| Compound | Space group | System | Theory | Remark | Result |
|---|---|---|---|---|---|
| N on O's site near the interface of Al2O3 on GaN(0001) | - | 1.8 Å into the amorphous Al2O3 from interface 2, the N face, (000-1), of GaN against Al2O3, at a site bonded to 3 Al | TASK | one site in one model; one charge is only metastable; the glass itself may hold the carrier; the same calculation in HSE06 missed its lab check | E(+1/0) − E_V, with E_V of GaN -0.26 eV |
| beta-silicon carbide | - | interstitial carbon (C_i), 3C polytype, charge 0, D2d symmetry, local vibrational mode: the highest of 2, mainly a stretch of C-C | RPBE at r2SCAN's lattice | the ground state's spin is unsure | harmonic vibrational frequency 1410 cm^-1 |
| zinc-blende InP | F-43m | P on In's site next to Sn on In's site, charge +1, Cs symmetry, local vibrational mode: the 2nd highest of 11 | PBEsol at r2SCAN's lattice | - | harmonic vibrational frequency (64-site supercell, single k-point) 386 cm^-1 |
| α-cristobalite SiO2(101) with 4.9 single silanols per nm² | - | band of the Si-O stretch of OH bonded to Si (mixed with the bend of OH bonded to Si; motion of the slab's own bonds; the higher in wavenumber of 2 such; one mode per cell) at the reacting site before the step O-SiMe3* + SiH(NMe2)3 → O-SiH(NMe2)2* + SiMe3(NMe2) (earlier: SiMe3(NMe2) binds at O-H and loses NMe2 as HNMe2), 1.6 nm² cell | rev-vdW-DF2 | not checked against measurements | infrared intensity per cell for polarization perpendicular to the surface 0.5 km/mol |
| LaLuO3 perovskite | - | P-1 phase, (110) film, biaxial strain of 0%, a ≤ b in pseudocubic notation | PBEsol on r2SCAN+rVV10 geometries | not checked against measurements | average Born effective charge of La along the a axis 4.30 e; average Born effective charge of La along the b axis 3.80 e; mean Z*_cc(La) 4.30 e; average Born effective charge of Lu along the a axis 3.84 e; average Born effective charge of Lu along the b axis 3.79 e; mean Z*_cc(Lu) 3.84 e |
| CoSi2(111) (bare, Si-Co-Si termination) | - | Ga atom (in a molecule with no bond to the surface; bonded to 3 C) of intact adsorbed GaEt3, at a coverage of 0.91/nm² | PBEsol ΔSCF on r2SCAN+rVV10 geometries | not checked against measurements; at best metastable, as a reacted form is lower; a charge-transfer final state, so the main line may lie higher | ΔBE Ga 2p3/2 + φ (ref. Ga bonded to 3 C in gaseous GaEt3, φ of the adsorbate-free surface) -2.37 eV |
| reaction TiCl4(g) + 11/6 (CH3)2NNH2(g) → TiN(s) + 11/6 CH3NCH2(g) + 1/6 N2(g) + 4 HCl(g) + 1/2 NH3(g) | - | - | RPBE//rev-vdW-DF2 | this method missed its lab check, putting depositions too far uphill | reaction energy from total electronic energies 1.62 eV; Gibbs free energy change at 200 °C for gaseous reactants and products each at 1 bar -1.39 eV; Gibbs free energy change at 300 °C for gaseous reactants and products each at 1 bar -1.90 eV; Gibbs free energy change at 400 °C for gaseous reactants and products each at 1 bar -2.41 eV |
| Mn in place of Si at the coincidence heterointerface of tetragonal WSi2(110) and Si-terminated zinc-blende (3C) SiC(111) | - | most compressed Si site, solute density 1/0.71 nm⁻², coincidence cell 4:9, twist 0.2°, ε(SiC) = -1.7%, -2.5% | r²SCAN | not checked against measurements; an idealized interface, with no sites tried inside the SiC | impurity segregation energy with respect to a substitutional lattice site in bulk WSi2 (negative if bound) 0.65 eV |
| corundum (alumina) | - | sodium incorporated on the aluminum sublattice (NaAl), spin state with total moment 2 μB for defect charge +2 and 3 μB for defect charge +1, metastable form of the defect at charge +1 | HSE06 | the spin is unsure | (+2/+1) level relative to the valence band maximum 0.40 eV; (+2/+1) level's depth below the conduction band minimum 7.71 eV |
| amorphous In-Ga oxide (In:Ga = 1:1) | - | Ga atom (bonded to 4 O; 3.54 Å from the defect) at an O vacancy (charge +2; the missing O was bonded to 2 In and 2 Ga; nearest metals Ga at 2.0 Å, Ga at 2.1 Å, In at 2.4 Å, In at 2.5 Å and Ga at 3.2 Å) | r²SCAN | such values missed their lab check; a learned potential made the glass | NQCC C_Q for Ga-71 -17.1 MHz; quadrupole asymmetry parameter η 0.41 |
| Si2H6* → 2 SiH3* on Si-precovered Ru(10-15) (5.9 Si/nm²) | - | surface cell area 1.35 nm² | RPBE//rev-vdW-DF2 | not checked against measurements; an adsorbate has partly split; an adsorbed state may be short-lived; it may split as it lands | ΔE_r (each adsorbed species calculated separately) -1.44 eV |
| Ag diffusion along the Σ9 (221)[1-10] symmetric tilt grain boundary in fcc Rh | - | - | RPBE | the same calculation in r2SCAN missed its lab check | substitutional Ag energy relative to the most stable Ag site there 0.00 eV; relative energy of the substitutional Ag–vacancy pair on Rh sites, referenced to the most stable Ag state there 0.47 eV; energy penalty for Ag as an interstitial or interstitialcy relative to its most stable state there 1.74 eV |